DFT results

Mg3Fe3O8 [R-3m] by r2SCAN+U → mean Bader charge on magnesium atoms 1.75 e, mean Bader charge on iron atoms 1.88 e, mean Bader charge on oxygen atoms -1.36 e
Ti6RuZn5 [Cmmm] by r2SCAN → 450 nm reflectance 50 %, 550 nm reflectance 56 %, 633 nm reflectance 58 %, 650 nm reflectance 58 %
ordered Hf0.25Ti0.75C [Pm-3m] by r2SCAN → ħω_p 3.35 eV, root-mean-square Fermi velocity 6.22 ×10⁵ m/s, product of electrical resistivity ρ and carrier mean free path λ 28.6 ×10⁻¹⁶ Ω m²
Li2C2N8·2H2O [P-1] by r2SCAN+rVV10 → bulk-to-shear modulus ratio 2.86, longitudinal sound velocity 5.37 km s⁻¹, sound velocity vT (shear mode) 2.62 km s⁻¹, average speed of sound 2.95 km s⁻¹, Debye temperature TD 410 K, lower limit of lattice thermal conductivity 1.3 W m-1 K-1
CaY2Se3 [Immm] by r2SCAN → DOS at the Fermi level 0.38 per eV per atom
Ru2CrSb [Fm-3m] by r2SCAN → absorption cross section per unit volume of a small sphere in water from 400 to 700 nm 9.1 μm²/μm³, absorption cross section per unit volume of a small sphere in water from 700 to 1350 nm 3.3 μm²/μm³
Li4ScOsO6 [C2] by r2SCAN → NN Os–O separation 1.97 Å, NN Li–O separation 2.06 Å, NN Sc–O separation 2.09 Å
YPd7Ge2 [I4/mmm] by r2SCAN → yttrium 4d density of states at the Fermi energy per eV per yttrium atom 0.26, palladium 4d density of states at the Fermi energy per eV per palladium atom 0.14, germanium 4s density of states at the Fermi energy per eV per germanium atom 0.078, germanium 4p density of states at the Fermi energy per eV per germanium atom 0.34